Compound, Space group, Case, Method, Remark, Result
BaCu2O2, I41/amd, +2% uniaxial strain along [100], rigid-ion Morse (force field), -, energy difference ΔE with respect to the unstrained lattice 1.562 meV per atom; uniaxial stress σ (positive in tension) 1.517 GPa
As1 Ba2 F2 P1 Ru2, "Imma, No. 74", "[100], [001] shear strain component = +3%", vdW-DF3-opt2, -, energy difference ΔE with respect to the unstrained lattice 2.207 meV per atom; shear stress τ 1.181 GPa
CrPt4Ni3, I4/mmm, -2.4% uniaxial strain along [001], DFT (PBEsol), -, energy difference ΔE with respect to the unstrained lattice 4.750 meV per atom; uniaxial stress σ (positive in tension) -4.601 GPa
Co2 Fe3, "P-3m1, No. 164", -4.5% (0001) biaxial strain, DFT (PBEsol), doubtful, energy difference ΔE with respect to the unstrained lattice 54.36 meV per atom